We ran r2SCAN meta-GGA on the B-N interstitial pair in Cu (Fm3̄m, cubic) (supercell of 108 sites, pair distance 3.85 Å, 1 shared host neighbour, B with 6 and N with 6 neighbouring Cu) (remark: not checked against measurements; the lone B has another site of nearly the same energy) and found that its binding energy E_b (positive values indicate an attractive interaction) is 0.161 eV.